* Σ37 (750)[001] symmetric tilt grain boundary in fcc Cu: PBEsol + Landauer transport (remark: the same calculation in r2SCAN missed its lab check) specific resistance 0.0932 fΩ m², mean electron reflection probability 9.83 %, Landauer conductance per area 1.055 ×10¹⁵ S/m²
* monoclinic HfO2 in P21/c, Ba on Hf's site next to C on O's site, charge +2, at a 3-fold site of O, C1 symmetry, local vibrational mode: the 2nd highest of 3, mainly a stretch of O-C: HSE06 at r²SCAN's lattice (remark: its lab check passed, but had no case like this; the structure may be metastable in r2SCAN) harmonic wavenumber 1245 cm-1
* amorphous InGaZnO_x (In/Ga/Zn molar ratio 3/1/2), Ga atom (neighbours O at 1.94, 1.99, 1.99, 2.11 and 2.13 Å; H at 1.71 Å; nearest metal Ga at 2.87 Å; 1.71 Å from the defect) at an O vacancy holding two H (charge 0; as two H on metals; the missing O was bonded to 2 In and 1 Ga; nearest metals In at 1.8 Å, Ga at 2.1 Å, In at 2.4 Å, Ga at 3.1 Å and Zn at 3.4 Å): HSE06 on r²SCAN geometries (remark: such values missed their lab check; a learned potential made the glass; includes a lasting rearrangement of the glass; the sign means little, as η is near 1) quadrupole coupling C_Q of ⁷¹Ga 9.7 MHz, field-gradient asymmetry η 0.96
* Si (elemental silicon), O interstitial defect complexed with substitutional Au, charge 0, Cs symmetry, local vibrational mode: the highest of 2, an asymmetric Si-O-Si stretch: r2SCAN meta-GGA harmonic wavenumber 1082 cm-1, harmonic wavenumber (64-site cell, one k-point) 1079 cm-1, harmonic wavenumber (¹⁸O in place of ¹⁶O at the defect's O) 1032 cm-1
* amorphous InGaZnO_x (In/Ga/Zn molar ratio 2/2/1), O atom (bonded to 1 In, 1 Ga and 1 Zn at 1.84 to 2.11 Å), quenched structure 8, no defects: r2SCAN meta-GGA (remark: such values missed their lab check; a learned potential made the glass) quadrupole coupling C_Q of ¹⁷O 4.71 MHz, field-gradient asymmetry η 0.38
* gas-phase reaction ZnMe(NCO) → ZnMe + NCO: PBE0-D3(BJ) (remark: not checked against measurements) bond dissociation enthalpy at 298 K 438.0 kJ/mol, reaction entropy at 298 K and 1 bar 146 J/(mol K)
* the gas-phase dissociation GaH2Ph⁻ → GaHPh⁻ + H: ωB97M-V//ωB97X-D3(BJ) (remark: not checked against measurements) dissociation energy at 0 K 2.44 eV
* gas-phase EI fragmentation TaF₃Cl₂ + e⁻ → [TaF₃Cl]⁺ + Cl + 2e⁻: r²SCAN-D4//ωB97X-D3(BJ) (remark: not checked against measurements) thermochemical threshold energy at 0 K 11.69 eV
* gaseous NiOF, name: fluorooxonickel: ωB97M-V//ωB97X-D3(BJ) (remark: a ground state's spin is unsure) change in the cation's energy on relaxing from the neutral's geometry -0.45 eV
* Hf₀.₅Zr₀.₅O₂:In (Pca2₁, 12.5% cation-site substitution, 3.12% of O sites vacant for charge balance), zero stress, single Hf₁₄Zr₁₄In₄O₆₂ SQS, single domain, axis 1 ∥ long axis, axis 3 ∥ P (fluorite reference): r2SCAN meta-GGA (remark: not checked against measurements; functionals disagree widely) piezoelectric constant d33 0.0 pm/V, piezoelectric constant d33,f of a clamped film (along c) -1.54 pm/V
* the gas-phase reaction AlH2(acac) → AlH2 + acac, acac: acetylacetonate: a collision-limit estimate on ωB97M-V//PBE0-D3(BJ) with Lindemann falloff (remark: not checked against measurements) log10 of an upper bound on the rate constant in s⁻¹ (300 °C, in 100 Pa of N2) -32.5
* scission of surface-bound CH₂OH into surface-bound CH₂ and OH on the Al/Rh termination of RhAl(110): rev-vdW-DF2 (remark: not checked against measurements) reaction energy (each species adsorbed separately) -0.38 eV